First-principles data

At the r²SCAN with HSE06 band edges level, fluorine at the selenium position in CdBe2Se3 [No. 43] (site multiplicity 16, Wyckoff letter b, coordinates 0.03, 0.42, 0.62) (remark: further charges may be stable) shows a charge-state transition level (+/−) referenced to the VBM of 1.77 eV and a charge-state transition level (+/−) under the CBM of 1.58 eV.
According to r²SCAN with HSE06 band edges, Pb on Bi's site in gamma-BiB3O6 [P21/c] has a charge-state transition level (+/0) referenced to the VBM of 0.74 eV, a charge-state transition level (+/0) under the CBM of 4.19 eV, a charge-state transition level (0/−) referenced to the VBM of 1.13 eV and a charge-state transition level (0/−) under the CBM of 3.81 eV.
At the r²SCAN with HSE06 band edges level, the magnesium vacancy in MgHf2O5 [No. 63] shows a charge-state transition level (−/2−) referenced to the VBM of 2.25 eV and a charge-state transition level (−/2−) under the CBM of 4.20 eV.
According to HSE06, calcium at the hafnium position complexed with nitrogen at the oxygen position in monoclinic HfO2 (remark: the host may rearrange around Ca_Hf–N_O(+4); Ca_Hf–N_O(+4) may not be converged) has a charge-state transition level (4+/3+) referenced to the VBM of 0.71 eV and a charge-state transition level (4+/3+) under the CBM of 4.98 eV.
At the r²SCAN with HSE06 band edges level, interstitial hydrogen in alpha-MgSO4 shows a charge-state transition level (+/−) referenced to the VBM of 4.38 eV and a charge-state transition level (+/−) under the CBM of 3.41 eV.
According to HSE06, the oxygen vacancy in Sc11Nb3O24 [No. 1] (site 1a: 0.47 0.15 0.01) has a charge-state transition level (2+/+) referenced to the VBM of 3.95 eV and a charge-state transition level (2+/+) under the CBM of 0.85 eV.
At the HSE06 level, chromium at the tin position in rutile SnO2 (remark: further charges may be stable) shows a charge-state transition level (+/0) referenced to the VBM of 0.46 eV, a charge-state transition level (+/0) under the CBM of 2.38 eV, a charge-state transition level (0/−) referenced to the VBM of 1.66 eV and a charge-state transition level (0/−) under the CBM of 1.18 eV.
According to HSE06, Al on Zr's site next to Hf on Zr's site in monoclinic ZrO2 [P21/c] has a charge-state transition level (0/−) referenced to the VBM of 0.90 eV and a charge-state transition level (0/−) under the CBM of 4.31 eV.
According to HSE06, N vacancy in Ga3AlN4 [P-43m] has a charge-state transition level (3+/2+) referenced to the VBM of 0.48 eV, a charge-state transition level (3+/2+) under the CBM of 3.15 eV, a charge-state transition level (2+/+) referenced to the VBM of 0.54 eV, a charge-state transition level (2+/+) under the CBM of 3.09 eV, a charge-state transition level (+/0) referenced to the VBM of 3.32 eV and a charge-state transition level (+/0) under the CBM of 0.31 eV.
According to r²SCAN+rVV10 with HSE06 band edges, niobium at the molybdenum position in ZrMo2O8 [No. 12] has a charge-state transition level (3+/2+) referenced to the VBM of 0.49 eV and a charge-state transition level (3+/2+) under the CBM of 3.80 eV.
At the r²SCAN with HSE06 band edges level, germanium at the carbon position in Si2(CN2)N2 [No. 41] (remark: further charges may be stable) shows a charge-state transition level (+/0) referenced to the VBM of 0.81 eV, a charge-state transition level (+/0) under the CBM of 4.97 eV, a charge-state transition level (0/−) referenced to the VBM of 2.79 eV, a charge-state transition level (0/−) under the CBM of 2.98 eV, a charge-state transition level (−/2−) referenced to the VBM of 4.12 eV and a charge-state transition level (−/2−) under the CBM of 1.65 eV.
At the DD-RSH-CAM level, a niobium interstitial in BiNbO4 [No. 2] (remark: further charges may be stable) shows a charge-state transition level (+/0) referenced to the VBM of 3.44 eV, a charge-state transition level (+/0) under the CBM of 1.01 eV, a charge-state transition level (0/−) referenced to the VBM of 3.85 eV and a charge-state transition level (0/−) under the CBM of 0.60 eV.